formula, space group, system, method, remark, surface energy γ [J m⁻²]
CoCr2, I4/mmm, "(101) facet, 9.4 Å thin film", DFT-LDA, doubtful: it includes the strain energy of another functional's geometry, 3.67
Al2VTi3N2, P3m1, "(11-20) facet, 5.9 Å thin film", r2SCAN meta-GGA, -, 2.35
Hf2ZnC, R-3m, "(11-20) surface, 8.1 Å film", SG4, doubtful: it includes the strain energy of another functional's geometry, 2.53
SrZn2Sn2, P21/m, "(100) surface, 14.0 Å film", r2SCAN meta-GGA, -, 0.62
Sc2Te3, P21/m, "(010) facet, 8.1 Å thin film", SevenNet-l3i5 (machine-learned potential), -, 0.51
LaNiCuGa, R3m, "(11-20) surface, 4.2 Å film", r2SCAN+rVV10, -, 1.48
Y6Au5Sn, Cmmm, "(010) surface, 22.8 Å film", HSE06 hybrid DFT, doubtful: it includes the strain energy of another functional's geometry, 1.02
AlNb4GeC2, P-6m2, "(11-20) facet, 4.7 Å thin film", r2SCAN+D3(BJ)-ATM, -, 2.64
SnGe2Se2Te, Cmc21, "(100) facet, 8.7 Å thin film", r2SCAN meta-GGA, -, 0.10
Pd2LaSbP, P4/nmm, "(100) facet, 8.9 Å thin film", DFT-LDA, doubtful: it includes the strain energy of another functional's geometry, 1.16
Ag2K2GeS4, Fddd, "(001) facet, 15.5 Å thin film", GGA-PBEsol, -, 0.21
Zn2IrTa, I-4m2, "(100) facet, 10.4 Å thin film", mBEEF, doubtful: it includes the strain energy of another functional's geometry, 2.03
CoFe3Mn, Imm2, "(010) facet, 5.2 Å thin film", HSEsol, doubtful: it includes the strain energy of another functional's geometry, 1.20
CuTaTi, P4/nmm, "(100) facet, 8.0 Å thin film", GGA-PBEsol, -, 2.42
ordered Cs0.6Rb0.4I, C2/m, "(100) facet, 7.6 Å thin film", r2SCAN+rVV10+SOC, doubtful: it includes the strain energy of another functional's geometry, 0.29
ordered CdS0.2Se0.8, I-4, "(100) facet, 14.3 Å thin film", PET-OMAD-S (machine-learned potential), -, 0.62
TaCs3O4, I-42m, "(100) facet, 6.1 Å thin film", MACE-MPA-0 (machine-learned potential), -, 0.27
Al3Nb2, C2/m, "(100) facet, 10.4 Å thin film", GGA-PBEsol, -, 1.96
InPdCa4, C2/c, "(001) facet, 5.6 Å thin film", HSE06 hybrid DFT, doubtful: it includes the strain energy of another functional's geometry, 0.56
Sn3AgNi3, Cm, "(010) facet, 4.1 Å thin film", GGA-PBEsol, -, 1.15
tetragonal AgCs2F4, -, "(100) facet, 11.1 Å thin film", r2SCAN+SOC, doubtful: it includes the strain energy of another functional's geometry, 0.28
AuFrI2Cl, I4/mmm, "(100) facet, 16.2 Å thin film", r2SCAN meta-GGA, -, 0.13
MgAg2GeS4, I-4, "(100) surface, 8.5 Å film", PET-OMat-S (machine-learned potential), -, 0.51
TlLuS2, R-3m, "(11-20) facet, 5.8 Å thin film", r2SCAN meta-GGA, -, 0.85